With DFT (r2SCAN), we obtain for β-Ga2O3 (C2/m) with 4.17% Hf occupancy of the Ga sublattice (N_Hf = 1.6×10²¹ cm⁻³) (periodic array of neutral dopants, site beside 6 O, at the undoped r2SCAN lattice, a competing form, moved to the site beside 4 O, site symmetry m) (remark: not checked against measurements) an energy relative to the preferred form with site symmetry m of 0.94 eV, an interatomic distance from Hf averaged over its first nearest neighbors (1NN) of 1.933 Å, a d_min(Hf–NN) of 1.923 Å, a max. Hf NN distance of 1.954 Å and a displacement of the Hf atom from its ideal lattice site of 0.14 Å.